{"compound": "amorphous SiO2 surface bearing 4.1 OH per square nanometre", "system": "etch step (*O)2SiF2 + H2O(g) → (*O)SiF2(OH) + *OH (H2O breaking the Si-O back bond), four-coordinate silicon site, initial bond distances 1.58 and 1.58 Å to fluorine, 1.59 and 1.61 Å to oxygen, 1.45 nm² cell", "method": "ωB97M-V//r²SCAN+rVV10 with a CCSD(T) cluster correction", "remark": "r2SCAN+rVV10 missed its lab check on barriers; one patch of a glass that a learned potential made; one site of one small amorphous model; the reference surface relaxed to a lower form; the surface is metastable, as it has a lower form", "activation barrier relative to the adsorbed state [eV]": 1.18, "ΔETS (relative to the separated reactants) [eV]": 0.86, "reverse activation energy [eV]": 1.02, "highest overall barrier between any state and a later state on the energy profile [eV]": 1.18}
{"compound": "(2×1)-reconstructed Si(100) surface with each dimer atom capped by a single H", "system": "etch step (*Si)2(*SiH)SiF + HF(g) + H2O(g) → (*Si)2SiF2 + *SiH2 + H2O(g) (HF breaking the Si-Si dimer bond, with H2O as the proton's relay; biaxially strained by +2%), simulation cell of 1.23 nm²", "method": "HSE06-D3(BJ)//r²SCAN+rVV10 with a ωB97M-V cluster correction", "remark": "r2SCAN+rVV10 missed its lab check on barriers; a higher saddle may lie on the way; the saddle covers only part of the step", "activation barrier relative to the adsorbed reactants [eV]": 1.03, "ΔETS vs. isolated reactants [eV]": 0.29, "backward activation energy Ea,b (adsorbed products as reference) [eV]": 2.16}